Computed values

* α-NaFeO2 (space group R-3m), (11-20) surface, 7.6 Å film: GGA-PBE (remark: not the ground state) surface formation energy 0.59 J m-2
* Ge2NbTi(010) surface (space group Cmmm), 9.4 Å slab: GGA-PBEsol surface formation energy 1.24 J m-2